- Ti6RuAlC4 (P-6m2), neutral Ti vacancy (site 3 of 3), 48-atom cell: HSE12s N(E) within ~0.4 eV of EF 0.315 states/eV per atom
- Zr3PdCu2Al3 (P31m), neutral Zr-on-Cu antisite, 27-atom cell: optB88-vdW N(E) within ~0.4 eV of EF 0.630 states/eV per atom